Compound  Symmetry  Functional  Remark  Result
TiNbMn<sub>2</sub>  No. 123  r2SCAN  -  unscreened plasma energy of free electrons 5.55 eV; least unscreened plasma energy over polarisations 5.47 eV; lowest plasmon 10.79 eV; sunlight absorbed by an opaque piece 42 %; daylight through a 10 nm film 12 %; width of hyperbolic range 0.00 eV
Ni(VO)<sub>2</sub>(PO<sub>4</sub>)<sub>2</sub>  No. 14  r2SCAN+U  -  largest spin moment within a sphere 1.70 μB; best other order less best altermagnet -1.5 meV per magnetic atom
ReH<sub>6</sub>Cl<sub>12</sub>  No. 2  r2SCAN+rVV10  -  nearest neighbours (H–Cl) 1.30 Å; nearest neighbours (Re–Cl) 2.28 Å
AgVAsO<sub>6</sub>  No. 15  r2SCAN  -  gap slope with pressure 5.2 meV/GPa; theoretical gap slope with log volume -0.48 eV; theoretical least direct gap slope with log volume -0.73 eV; log moment slope with log volume 0.41; hydrostatic bulk modulus 92.2 GPa
CuMn<sub>5</sub>Se<sub>8</sub>  No. 216  r2SCAN+SOC  -  spin magnetisation 0.78 T
CrMn<sub>2</sub>  No. 164  r2SCAN  -  net moment 0.00 μB/atom
BaB<sub>2</sub>H<sub>6</sub>  No. 160  r2SCAN+rVV10  -  energy above hull 40 meV/atom; cohesive energy 3.66 eV/atom; density 2.75 g/cm³
SrCaNi(PO4)2  P-1  r2SCAN+U  -  shear modulus 42.3 GPa; Young's modulus 109 GPa; Poisson ratio 0.29; density 3.86 g/cm³; hydrostatic bulk modulus 84.6 GPa; universal anisotropy index 0.35
LaMg<sub>2</sub>  No. 194  r2SCAN  metallic, and in good metals electrons carry most of the heat  electronic thermal conductivity by Wiedemann Franz at 300 K 4.8 W/(m K); bulk over shear modulus 2.11; longitudinal sound speed 4.03 km/s; transverse sound speed 2.17 km/s; mean sound speed 2.43 km/s; Debye temperature 237 K; minimum lattice thermal conductivity 0.50 W/(m K)
CdFe<sub>2</sub>Br<sub>8</sub>  No. 12  r2SCAN+U+rVV10  -  shear modulus 5.8 GPa; Young's modulus 14.9 GPa; Poisson ratio 0.29; density 4.20 g/cm³; hydrostatic bulk modulus 11.2 GPa; universal anisotropy index 1.2
Mg2Ir2Ga  P4/mbm  r2SCAN  -  states at Fermi level with spin-orbit coupling 0.17 per eV per atom
HoHS  No. 187  r2SCAN  -  distance to the next valence band 1.35 eV